| compound | space group | method | result |
|---|---|---|---|
| Ni6O7 | No. 2 | r2SCAN+U shifted to the HSE06 gap | index of refraction at 589 nm for light polarized 13° from the c-axis 2.52; index of refraction at 34° to the a-axis for a wavelength of 589 nm 3.26; index of refraction at 45° to the b-axis for a wavelength of 589 nm 3.71 |
| FeInO2Cl2 | Pmm2 | r2SCAN+U+rVV10 shifted to the HSE06 gap | refractive index for 589 nm light polarised parallel to the a-axis 2.11; n_b(589 nm) 2.04; refractive index at 589 nm for light polarized along c 2.02 |
| Cs2PbSe4Sn2 | No. 12 | r2SCAN+rVV10 shifted to the HSE06 gap | index of refraction at 589 nm for light polarized 4° from the c-axis 2.76; index of refraction at 589 nm approximately perpendicular to the bc-plane 2.93; n_b(589 nm) 4.61 |
| PRb3 | No. 194 | r2SCAN+rVV10 shifted to the HSE06 gap | ordinary refractive index at 589 nm 1.69; refractive index at 589 nm for light polarized along c 2.83 |